formula & space group & system & functional & remark & result \\
\hline
Ge & - & mercury at a substitutional site (Hg(Ge)), net spin 1 μB at charge -1 and 0 μB at charge -2 & HISS & such barriers missed their lab check, and real ones can be far lower & classical activation energy for electron capture at charge -1, from the CC diagram 0.70 eV; Marcus-theory energy barrier to electron capture, initial charge -1 1.04 eV; Marcus hole-capture barrier, q = -2 0.33 eV \\
4H-CSi & - & iron at an interstitial site (Fe(i)), net spin 2 μB at charge 0 and 1 μB at charge -1 & DD-r2SCAN & from an extrapolated curve; such barriers missed their lab check, and real ones can be far lower & classical activation energy for electron capture at charge 0, from the CC diagram 0.05 eV \\
zinc-blende GeSi & - & pair made of an antimony atom occupying a silicon lattice site and a vacancy on the germanium sublattice (Sb(Si)–V(Ge)), an ordered alloy, net spin 1 μB at charge 0 and 0 μB at charge -1 & DD-r2SCAN & the same atoms are lower as another defect; may be a broken-symmetry spin state; it has rearranged away from the named sites; a lower electronic state was found; the carrier changes its orbital on the way; a real capture probably passes through an excited state; one vibration describes it poorly; from an extrapolated curve; such barriers missed their lab check, and real ones can be far lower & classical activation energy for electron capture at charge 0, from the CC diagram 0.04 eV \\
low quartz (O2Si) & - & boron atom occupying a silicon lattice site (B(Si)), net spin 2 μB at charge +1 and 1 μB at charge 0, in a metastable form at charge +1 & HSE06 & the same atoms are lower as another defect; the carrier changes its orbital on the way; from an extrapolated curve; such barriers missed their lab check, and real ones can be far lower & classical barrier for hole capture at charge state 0 (configuration-coordinate diagram) 0.32 eV; Marcus hole-capture barrier, q = 0 0.27 eV \\
OZn & - & palladium atom occupying a zinc lattice site (Pd(Zn)), net spin 2 μB at charge 0 and 1 μB at charge -1 & HISS & such barriers missed their lab check, and real ones can be far lower & classical activation energy for electron capture at charge 0, from the CC diagram 0.09 eV; Marcus-theory energy barrier to electron capture, initial charge 0 0.09 eV; classical barrier for hole capture at charge state -1 (configuration-coordinate diagram) 0.82 eV; Marcus hole-capture barrier, q = -1 0.75 eV \\
GaN & - & pair made of an arsenic atom occupying a nitrogen lattice site and hydrogen at an interstitial site (As(N)–H(i)), net spin 1 μB at charge 0 and 0 μB at charge -1, in a metastable form at charge 0 & r2SCAN & one charge is never the lowest (negative U); such barriers missed their lab check, and real ones can be far lower & classical activation energy for electron capture at charge 0, from the CC diagram 0.07 eV; Marcus-theory energy barrier to electron capture, initial charge 0 0.19 eV; classical barrier for hole capture at charge state -1 (configuration-coordinate diagram) 0.72 eV; Marcus hole-capture barrier, q = -1 0.24 eV \\
GaInO4Zn & P2/m & pair made of hydrogen at an interstitial site and a native oxygen interstitial (H(i)–O(i)), with its cations ordered, net spin 0 μB at charge +1 and 1 μB at charge 0, in a metastable form at charge +1 & HISS & a lower electronic state was found; one charge is never the lowest (negative U); one vibration describes it poorly; such barriers missed their lab check, and real ones can be far lower & classical barrier for hole capture at charge state 0 (configuration-coordinate diagram) 0.34 eV \\
monoclinic HfO2 & - & tellurium atom occupying an oxygen lattice site (Te(O)), on the O site with 3 Hf neighbours at a mean 2.08 Å, net spin 0 μB at charge +2 and 1 μB at charge +1 & HSE06 & it has rearranged away from the named sites; one charge is never the lowest (negative U); the host also self-traps holes; such barriers missed their lab check, and real ones can be far lower & classical barrier for hole capture at charge state +1 (configuration-coordinate diagram) 0.60 eV; Marcus hole-capture barrier, q = +1 0.31 eV \\
sinoite (N2OSi2) & - & hydrogen at an interstitial site (H(i)), net spin 1 μB at charge 0 and 0 μB at charge -1 & HSE06 & one charge is never the lowest (negative U); one vibration describes it poorly; such barriers missed their lab check, and real ones can be far lower & classical activation energy for electron capture at charge 0, from the CC diagram 0.63 eV; Marcus-theory energy barrier to electron capture, initial charge 0 0.11 eV; Marcus hole-capture barrier, q = -1 0.07 eV \\
β-Ga2O3 & C2/m & tellurium atom occupying an oxygen lattice site (Te(O)), on the O site with 3 Ga neighbours at a mean 1.91 Å, net spin 1 μB at charge +5 and 0 μB at charge +4 & r2SCAN & it has rearranged away from the named sites; one charge is never the lowest (negative U); the same atoms are lower as another defect; an unsure charge correction; from an extrapolated curve; such barriers missed their lab check, and real ones can be far lower & classical activation energy for electron capture at charge +5, from the CC diagram 0.62 eV \\
diamond cubic Si & Fd-3m & interstitial vanadium (V, which isn't a vacancy), net spin 3 μB at charge +2 and 4 μB at charge +1 & DD-r2SCAN & this level is far from its measurements; such barriers missed their lab check, and real ones can be far lower & classical barrier for hole capture at charge state +1 (configuration-coordinate diagram) 1.78 eV; Marcus hole-capture barrier, q = +1 2.02 eV \\
HfZrO4 & Pc & vacancy of Zr, net spin 0 μB at charge 0 and 1 μB at charge -1 & HSE06 & the same atoms are lower as another defect; a lower electronic state was found; one vibration describes it poorly; from an extrapolated curve; such barriers missed their lab check, and real ones can be far lower & classical activation energy for electron capture at charge 0, from the CC diagram 0.02 eV; Marcus-theory energy barrier to electron capture, initial charge 0 0.03 eV \\
beta-N4Si3 & - & germanium atom occupying a nitrogen lattice site (Ge(N)), on the N site with 3 Si neighbours at a mean 1.74 Å, net spin 1 μB at charge -2 and 0 μB at charge -3 & DD-r2SCAN & it has rearranged away from the named sites; one charge is never the lowest (negative U); such barriers missed their lab check, and real ones can be far lower & classical activation energy for electron capture at charge -2, from the CC diagram 0.04 eV; Marcus-theory energy barrier to electron capture, initial charge -2 0.05 eV \\
InP & - & silicon atom occupying a phosphorus lattice site (Si(P)), net spin 1 μB at charge 0 and 0 μB at charge -1 & HSE06 & such barriers missed their lab check, and real ones can be far lower & classical activation energy for electron capture at charge 0, from the CC diagram 0.68 eV \\
monoclinic O2Zr & - & germanium atom occupying a zirconium lattice site (Ge(Zr)), net spin 1 μB at charge +1 and 0 μB at charge 0 & HSE06 & such barriers missed their lab check, and real ones can be far lower & classical activation energy for electron capture at charge +1, from the CC diagram 2.30 eV \\
bixbyite In2O3 & Ia-3 & sulfur atom occupying an oxygen lattice site (S(O)), net spin 0 μB at charge +4 and 1 μB at charge +3, in a metastable form at charge +4 & HISS & the same atoms are lower as another defect; a lower electronic state was found; one charge is never the lowest (negative U); one vibration describes it poorly; from an extrapolated curve; such barriers missed their lab check, and real ones can be far lower & classical activation energy for electron capture at charge +4, from the CC diagram 0.15 eV; Marcus-theory energy barrier to electron capture, initial charge +4 0.02 eV \\
alpha-Al2O3 & R-3c & interstitial Au, net spin 0 μB at charge +3 and 1 μB at charge +2, in a metastable form at charge +2 & r2SCAN & the same atoms are lower as another defect; such barriers missed their lab check, and real ones can be far lower & classical barrier for hole capture at charge state +2 (configuration-coordinate diagram) 0.04 eV; Marcus hole-capture barrier, q = +2 0.02 eV \\